DFT results

Calculations on In incorporated on the Sn sublattice (In_Sn) in potassium tin chloride KSn2Cl5 (I4/mcm, tetragonal) (with 25% indium) with RPBE yield a total magnetization of the cell of 1 μ_B and a maximum local spin moment of 0.399 μ_B. With PBE, we obtain for the (110) surface of VTaC2 (P4/mmm) (4.4 Å film) a vacuum work function of 3.6 eV. With r²SCAN+D3(BJ), we obtain for the yttrium indium oxide Y5In3O12 (P1, triclinic) an E_mix (ref. In2O3 and Y2O3, both Pbcn) of 1.528 meV per atom. Calculations on the (110) face of platinum copper oxide PtCuO2 (Pmna, orthorhombic) (film thickness 8.2 Å) with PBE yield a vacuum work function of 5.1 eV. Calculations on P substituting for S in Cd4S3Se (P-43m) (1 in 12) with PBE yield a calculated maximum gap around the Fermi energy of 0.682 eV and a calculated HOMO-LUMO gap of 0.000 eV. In the lab, ZrO2 (tetragonal, P42/nmc) shows a mean surface energy of 0.9 J/m² (nanostructure, surface enthalpy, nanocrystalline samples, area from XRD crystallite size, oxide melt solution calorimetry). Calculations on the (100) surface of ZrO2 (P42/nmc) (9.1 Å film) with r²SCAN (remark: doubtful: it includes the strain energy of another functional's geometry) yield a surface energy of 1.6 J/m². With PET-OMAD-S (machine-learned potential), we obtain for a neutral In-on-Au antisite in RbAu4In2 (I4/mcm) (28-atom cell, from the pure elements) an energy of formation of 0.1 eV. With SevenNet-0 (machine-learned potential), we obtain for a neutral vacancy on the H sublattice (V_H) (next to 2 In) in bismuth indium hydride BiInH6 (P4/mmm, tetragonal) (32 atoms per supercell, pure elements as reference) an energy of formation of -0.2 eV.